4H-SiC in No. 186, pair made of a substitutional Mg impurity at the Si site and a substitutional Ga impurity at the Si site, lowest-energy configuration for each charge state / hybrid DFT (HSE06) (remark: not checked against measurements) / lowest principal value of the elastic dipole (positive if it expands the crystal) (charge 0): 13.5 eV / middle principal value of the elastic dipole (positive if it expands the crystal) (charge 0): 18.6 eV / highest principal value of the elastic dipole (positive if it expands the crystal) (charge 0): 19.6 eV
monoclinic HfO₂, pair made of an interstitial Cu atom and a substitutional S impurity at the O site, lowest-energy configuration for each charge state / DFT (r2SCAN) (remark: not checked against measurements) / lowest principal value of the elastic dipole (positive if it expands the crystal) (charge -1, Fermi level at the valence band top): 15.7 eV / middle principal value of the elastic dipole (positive if it expands the crystal) (charge -1, Fermi level at the valence band top): 24.7 eV / highest principal value of the elastic dipole (positive if it expands the crystal) (charge -1, Fermi level at the valence band top): 33.8 eV
GaN (gallium nitride), pair made of a Ga vacancy defect and a substitutional S impurity at the N site, lowest-energy configuration for each charge state / DD-r2SCAN (remark: not checked against measurements) / lowest principal value of the elastic dipole (positive if it expands the crystal) (charge -1, Fermi level at the valence band top): 7.4 eV / middle principal value of the elastic dipole (positive if it expands the crystal) (charge -1, Fermi level at the valence band top): 11.4 eV / highest principal value of the elastic dipole (positive if it expands the crystal) (charge -1, Fermi level at the valence band top): 16.7 eV
GaAs (gallium arsenide), pair made of an As vacancy defect and a substitutional Si impurity at the As site, lowest-energy configuration for each charge state / hybrid DFT (HSE06) (remark: the pair may not be bound) / lowest principal value of the elastic dipole (positive if it expands the crystal) (charge -2, Fermi level at the valence band top): -17.6 eV / middle principal value of the elastic dipole (positive if it expands the crystal) (charge -2, Fermi level at the valence band top): -16.2 eV / highest principal value of the elastic dipole (positive if it expands the crystal) (charge -2, Fermi level at the valence band top): -1.7 eV
HfZrO₄ (hafnium zirconium oxide) in No. 7, pair made of a substitutional N impurity at the O site and a substitutional N impurity at the O site, ordered alloy, lowest-energy configuration for each charge state / DD-r2SCAN (remark: the supercell may bias an open shell's anisotropy; not checked against measurements) / lowest principal value of the elastic dipole (positive if it expands the crystal) (charge +3, Fermi level at the valence band top): 10.6 eV / middle principal value of the elastic dipole (positive if it expands the crystal) (charge +3, Fermi level at the valence band top): 14.0 eV / highest principal value of the elastic dipole (positive if it expands the crystal) (charge +3, Fermi level at the valence band top): 23.8 eV
monoclinic Ga₂O₃, pair made of a substitutional Zr impurity at the Ga site and a substitutional Li impurity at the Ga site, lowest-energy configuration for each charge state / DFT (r2SCAN) (remark: the supercell may bias an open shell's anisotropy; not checked against measurements) / lowest principal value of the elastic dipole (positive if it expands the crystal) (charge +1, Fermi level at the valence band top): 8.7 eV / middle principal value of the elastic dipole (positive if it expands the crystal) (charge +1, Fermi level at the valence band top): 12.0 eV / highest principal value of the elastic dipole (positive if it expands the crystal) (charge +1, Fermi level at the valence band top): 12.7 eV
monoclinic ZrO₂, interstitial Ta atom, in the energetically most favorable arrangement on its migration route / hybrid DFT (HSE06) (remark: a rival form or path lies close; the supercell may bias an open shell's anisotropy; not checked against measurements) / lowest principal value of the elastic dipole (positive if it expands the crystal) (charge +2, Fermi level at the valence band top): 11.8 eV / middle principal value of the elastic dipole (positive if it expands the crystal) (charge +2, Fermi level at the valence band top): 23.7 eV / highest principal value of the elastic dipole (positive if it expands the crystal) (charge +2, Fermi level at the valence band top): 24.4 eV
hafnon (HfSiO₄), pair made of an O vacancy defect and a substitutional Al impurity at the Si site, lowest-energy configuration for each charge state / DFT (r2SCAN) (remark: the pair may not be bound; not checked against measurements) / lowest principal value of the elastic dipole (positive if it expands the crystal) (charge -1, Fermi level at the valence band top): -2.3 eV / middle principal value of the elastic dipole (positive if it expands the crystal) (charge -1, Fermi level at the valence band top): 1.6 eV / highest principal value of the elastic dipole (positive if it expands the crystal) (charge -1, Fermi level at the valence band top): 5.7 eV
theta-Al₂O₃, pair made of an Al vacancy defect and a substitutional Y impurity at the Al site, in the energetically most favorable arrangement on its migration route / DFT (r2SCAN) (remark: a rival form or path lies close; not checked against measurements) / lowest principal value of the elastic dipole (positive if it expands the crystal) (charge -3, Fermi level at the valence band top): -7.1 eV / middle principal value of the elastic dipole (positive if it expands the crystal) (charge -3, Fermi level at the valence band top): 19.6 eV / highest principal value of the elastic dipole (positive if it expands the crystal) (charge -3, Fermi level at the valence band top): 30.8 eV
alpha-quartz SiO₂, pair made of an interstitial Cu atom and a substitutional Al impurity at the Si site, lowest-energy configuration for each charge state / DD-r2SCAN (remark: not checked against measurements) / lowest principal value of the elastic dipole (positive if it expands the crystal) (charge 0): 2.9 eV / middle principal value of the elastic dipole (positive if it expands the crystal) (charge 0): 4.2 eV / highest principal value of the elastic dipole (positive if it expands the crystal) (charge 0): 6.6 eV
CuAu-I ordered InGaAs₂, substitutional Sb impurity at the Ga site, ordered alloy, lowest-energy configuration for each charge state / hybrid DFT (HSE06) (remark: not checked against measurements) / lowest principal value of the elastic dipole (positive if it expands the crystal) (charge +1, Fermi level at the valence band top): 5.6 eV / middle principal value of the elastic dipole (positive if it expands the crystal) (charge +1, Fermi level at the valence band top): 9.0 eV / highest principal value of the elastic dipole (positive if it expands the crystal) (charge +1, Fermi level at the valence band top): 9.0 eV
sinoite (Si₂N₂O), pair made of an interstitial H atom and a substitutional Al impurity at the Si site, lowest-energy configuration for each charge state / DD-r2SCAN (remark: not checked against measurements) / lowest principal value of the elastic dipole (positive if it expands the crystal) (charge 0): 1.2 eV / middle principal value of the elastic dipole (positive if it expands the crystal) (charge 0): 4.4 eV / highest principal value of the elastic dipole (positive if it expands the crystal) (charge 0): 6.4 eV